Ag2 Au1 Pt1 [Pmm2], neutral missing silver atom (VAg) (next to 6 Ag, 4 Au and 2 Pt), 32 atoms/cell
functional: HSE
electronic density of states near the Fermi level (within about 0.4 eV): 0.270 states/eV per atom